{"formula": "orthorhombic AlB3N4", "sg": "Imm2, orthorhombic", "xc": "GFN1-xTB (tight binding)", "remark": "doubtful: it relaxed to a cell whose proportions differ from the given one's by over 8%", "volume [Å³ per atom]": 11.6}
{"formula": "hexagonal Ta6FeP2", "sg": "P-62m, hexagonal", "case": "+2.25% shear strain between [1-100] and [11-20]", "xc": "HSE12s+SOC", "density of states within about 0.2 eV of the Fermi level [states/eV per atom]": 0.551, "energy relative to the unstrained cell [meV/atom]": 2.563, "shear stress [GPa]": 2.466}
{"formula": "orthorhombic Cd3GeS3Te", "sg": "Amm2, orthorhombic", "xc": "DD-r2SCANH", "calculated smallest direct gap [eV]": 2.218}
{"formula": "C18H15IF3NO", "sg": "P1", "xc": "HSE06+D3(BJ)", "remark": "doubtful", "hole mass (harmonic mean over directions) [m_e]": 3.095}
{"formula": "monoclinic BeCdZn2TeSe3", "sg": "Pm, monoclinic", "xc": "SevenNet-0 (machine-learned potential)", "bulk modulus [GPa]": 53}
{"formula": "monoclinic C8H8BrNO2", "sg": "P2_1, monoclinic", "xc": "DD-RSH-CAM", "calculated band gap [eV]": 4.89}
{"formula": "rhombohedral In5GaAlN7", "sg": "R3m, rhombohedral", "case": "-1.5% uniaxial strain along [0001]", "xc": "DFT-PBEsol", "energy relative to the unstrained cell [meV/atom]": 2.981, "uniaxial stress, positive in tension [GPa]": -5.331}
{"formula": "monoclinic KIn2GaI4", "sg": "P2/m, monoclinic", "xc": "DFT-HSE06", "calculated band gap [eV]": 1.95}
{"formula": "tetragonal CoPtNiGa", "sg": "P4/nmm, tetragonal", "xc": "DFT (LDA)", "calculated band gap [eV]": 0.00}
{"formula": "tetragonal Nb8Os", "sg": "I4/mmm, tetragonal", "xc": "PET-OMat-S (machine-learned potential)", "shear modulus (Hill average) [GPa]": 42.72, "Young's modulus (Hill average) [GPa]": 119.3, "elastic constant C11 [GPa]": 279.9, "elastic constant C12 [GPa]": 142.2, "elastic constant C13 [GPa]": 148.6, "elastic constant C33 [GPa]": 281.0}
{"formula": "monoclinic KAuCdS2", "sg": "P2/c, monoclinic", "xc": "DFT-r2SCAN", "hole mass (harmonic mean over directions) [m_e]": 0.948}
{"formula": "cubic Rb3AsS4", "sg": "I-43m, cubic", "xc": "DFT-PBEsol", "hole mass (harmonic mean over directions) [m_e]": 1.808, "elastic constant C11 [GPa]": 36.31, "elastic constant C12 [GPa]": 5.17, "elastic constant C44 [GPa]": -4.66}
{"formula": "TlZnSbBr6", "sg": "P312", "xc": "vdW-DF3-opt2", "hole mass (harmonic mean over directions) [m_e]": 3.044}
{"formula": "Sn2S3Se", "case": "isolated sheet", "xc": "DFT-HSE06", "mean electron effective mass [electron masses]": 0.34}
{"formula": "La2Hf2O7", "sg": "C2/m", "xc": "DFT-r2SCAN", "formation energy [eV per atom]": -3.78}
{"formula": "VCrFe4", "sg": "F-43m", "xc": "WC", "remark": "doubtful", "net magnetic moment [μB per atom]": 1.51}
{"formula": "monoclinic Sn8Bi2AsP3", "sg": "Pm, monoclinic", "xc": "SCAN+rVV10", "density of states within about 0.4 eV of the Fermi level [states/eV per atom]": 0.359}
{"formula": "orthorhombic Pt2FeSi", "sg": "Fmmm, orthorhombic", "xc": "PET-OMat-S (machine-learned potential)", "lowest optical phonon at the zone centre (negative if imaginary) [cm⁻¹]": 34.30}
{"formula": "monoclinic MgCd2Sn2O5", "sg": "Cm, monoclinic", "xc": "DFT-PBEsol", "volume [Å³ per atom]": 15.5}
{"formula": "orthorhombic CoPt3Ti3Al", "sg": "C222, orthorhombic", "case": "on the lattice of CoAg3Ti3Al", "xc": "DFT-r2SCAN", "density of states within about 0.2 eV of the Fermi level [states/eV per atom]": 0.692}
{"formula": "tetragonal MgCo2Pb", "sg": "P4/mmm, tetragonal", "xc": "MACE-MPA-0 (machine-learned potential)", "formation energy [eV per atom]": 0.28}
{"formula": "orthorhombic MoAu2", "sg": "Immm, orthorhombic", "case": "on the lattice of MoPd2", "xc": "DFT-r2SCAN", "mean distance to the nearest neighbour [Å]": 2.710, "mean distance from the Au site to its 12 nearest neighbours [Å]": 2.758}
{"formula": "Pt2Cu3Au3", "sg": "P2/m", "xc": "AM05+SOC", "calculated band gap [eV]": 0.00}
{"formula": "scheelite-type YVO4", "case": "-1.2% biaxial strain in the (100) plane", "xc": "OFR2", "remark": "doubtful", "mean electron effective mass [electron masses]": 3.13}
{"formula": "orthorhombic Cu6GaSb", "sg": "Pmm2, orthorhombic", "xc": "PET-OMat-S (machine-learned potential)", "volume [Å³ per atom]": 13.7}
{"formula": "NbV2Si", "sg": "Ama2", "case": "+0.5% biaxial strain in the (100) plane", "xc": "DFT-r2SCAN", "lattice constant a [Å]": 4.862, "lattice constant b [Å]": 6.842, "lattice constant c [Å]": 6.829, "density [g/cm³]": 6.518, "mean distance to the nearest neighbour [Å]": 2.455, "shortest distance from V to its first shell of neighbours [Å]": 2.357}
{"formula": "Hf2Ir2Co2InPb", "sg": "P-4m2", "xc": "MS0", "formation energy [eV per atom]": -0.52}
{"formula": "tetragonal FePt2Ni", "sg": "P4/mmm, tetragonal", "case": "-1% uniaxial strain along [100]", "xc": "DFT-PBEsol", "lattice constant c [Å]": 3.647, "density [g/cm³]": 15.93, "mean distance to the nearest neighbour [Å]": 2.623, "shortest distance from Fe to its first shell of neighbours [Å]": 2.623, "longest distance from Fe to its first shell of neighbours [Å]": 2.686, "mean transverse strain [%]": 0.378, "measured": "unstrained FePt2Ni (ferronickelplatinum, P4/mmm): a = 3.871, c = 3.635 Å, density = 15.39 g/cm³"}
{"formula": "monoclinic Ba2CaNbO6", "sg": "C2/m, monoclinic", "xc": "TM", "density of states within about 0.2 eV of the Fermi level [states/eV per atom]": 0.947}
{"formula": "tetragonal Mg2HgZn2S5", "sg": "I-4m2, tetragonal", "xc": "DFT-r2SCAN", "formation energy [eV per atom]": -1.08}
{"formula": "rhombohedral RbIBr6", "sg": "R-3m, rhombohedral", "xc": "PET-MAD-S 1.6 (machine-learned potential)", "volume [Å³ per atom]": 39.2}
{"formula": "trigonal CaTiSeO6", "sg": "P312, trigonal", "xc": "DFT-HSE06", "mean electron effective mass [electron masses]": 0.74}